Simulation summary

DFT (r2SCAN) gives ScSbCr2O6 in R3 (remark: not the ground state) a wavenumber of the lowest-lying optical phonon at the Brillouin zone centre (negative if imaginary) of 106.4 1/cm.
hybrid DFT (HSE06) gives AlIn2P2Sb in P3m1 a formation energy per atom of -0.28 eV per atom.
CHGNet 0.3.0+D3(BJ) (machine-learned potential) gives WCdCa2O6 in R3 a wavenumber of the lowest-lying optical phonon at the Brillouin zone centre (negative if imaginary) of 105.6 1/cm.
DFT-PBEsol gives Mg4ZnO5 in Immm (-2% biaxial strain in the (010) plane) a wavenumber of the lowest-lying optical phonon at the Brillouin zone centre (negative if imaginary) of 158.8 1/cm, an orientation-averaged phonon thermal conductivity at room temperature of 20.95 W m⁻¹ K⁻¹ and a directionally averaged lattice thermal conductivity at room temperature without isotope scattering of 21.84 W m⁻¹ K⁻¹.